DFT results

According to r2SCAN, the (110) Pt2AgB surface in P21/m (12.5 Å thick layer) has a density of states within about 0.2 eV of the Fermi level of 0.290 states/eV per atom. According to r2SCAN, the (010) surface of CdHgSe2 in Cm (10.8 Å film) has an electron affinity of 4.7 eV. At the rev-vdW-DF2 level, the (10-10) CaPt2In surface in P63/mmc (3.9 Å thick layer) (remark: doubtful) shows a density of states within about 0.2 eV of the Fermi level of 0.610 states/eV per atom. According to r2SCAN+D3(BJ), Hf replacing Zr (Hf_Zr) in ZrTiSe4 in P2/m (1 in every 4 substituted) has a substitution energy of 0.1 eV.